First-principles data

compound; system; functional; lowest optical phonon at the zone centre (negative if imaginary) [cm⁻¹]
δ′-niobium mononitride; -0.8% strain applied along the [0001] axis; hybrid DFT (HSE06); 186.0